First-principles data

formula	symmetry	theory	remark	heat of formation [eV atom⁻¹]
orthorhombic Pb2 S1 Se2 Te1 Zn2	Amm2	LDA	doubtful: it includes the strain energy of another functional's geometry	-0.33
Ti2SnMoS8	Pmm2	rev-vdW-DF2	-	-0.87